Calculated properties

Crystal; Space group; Case; Method; Remark; Result
hydroxylated wurtzite ZnO(0001) with a bridging OH density of 5.6 × 10¹⁴ cm⁻²; -; "surface Zn atom (bonded to 4 O; 1.3 Å below the adsorbate-free surface's top heavy atom; one of 3 alike) beside the adsorbed product of the step O-ZnEt* + O3 → O-Zn(CH2CH2-OOOH)* (earlier: ZnEt2 binds at O-H and loses Et as C2H6), surface coverage 0.92 nm⁻²"; r2SCAN on r2SCAN+rVV10 geometries; "the slab has an unscreened polarization field; the product may have lower forms"; "net Bader charge of the zinc atom in the ground state 1.27 e; Bader charge of Zn with the core hole (hole charge included) 1.83 e; peak-to-peak variation of the initial-state zinc 2p3/2 shift among like atoms 0.27 eV"
InGaZnO4; P2/m; interstitial O next to interstitial O, Ga and Zn ordered in rows, charge -2, on the O site with 2 Ga at 1.89 to 1.90 Å and 2 Zn at 1.99 to 2.34 Å; r2SCAN; -; "net atomic charge from Bader analysis for one Zn atom 3.1 Å from the center of the defect 1.33 e; net atomic charge from Bader analysis for one O atom 3.2 Å from the center of the defect -1.30 e; net atomic charge from Bader analysis for one O atom 3.7 Å from the center of the defect -1.31 e; net atomic charge from Bader analysis for one O atom 3.9 Å from the center of the defect -1.27 e"